Simulation summary

When Ti₂Pd₃Pt₃ (P6₃/mmc, hexagonal) is calculated with r²SCAN, the electron-phonon resistivity at 300 K is 37.7 micro-ohm cm. We ran r²SCAN on ScZr₃N₄ (Pm-3m, cubic) and found that its electron-phonon resistivity at 300 K is 12.7 micro-ohm cm. We ran PBEsol on TaRhGa (P-62m, hexagonal) and found that its electron-phonon resistivity at 300 K is 79.9 micro-ohm cm. When CaCuAs2 (Pnma) is calculated with r²SCAN, the electron-phonon resistivity at 300 K is 60.9 micro-ohm cm. When Tb₂PtCu (P2₁/m, monoclinic) is calculated with r²SCAN, the electron-phonon resistivity at 300 K is 26.3 micro-ohm cm. We ran r²SCAN on HfZrC (Imma, orthorhombic) and found that its electron-phonon resistivity at 300 K is 26.4 micro-ohm cm. When Pd₅TlP (P4/mmm, tetragonal) is calculated with r²SCAN, the electron-phonon resistivity at 300 K is 13.9 micro-ohm cm. We ran r²SCAN on Ti₆C₅ (C2/m, monoclinic) and found that its electron-phonon resistivity at 300 K is 16.2 micro-ohm cm. We ran PBEsol on SrGa2 (P6/mmm) and found that its electron-phonon resistivity at 300 K is 31.3 micro-ohm cm. We ran r²SCAN on ZrTa2C3 (P-3m1) and found that its electron-phonon resistivity at 300 K is 20.1 micro-ohm cm. When Sc₅Se₇ (C2/m, monoclinic) is calculated with r²SCAN, the electron-phonon resistivity at 300 K is 102.5 micro-ohm cm. When Ta3NbC4 (Cmmm) is calculated with r²SCAN, the electron-phonon resistivity at 300 K is 22.8 micro-ohm cm.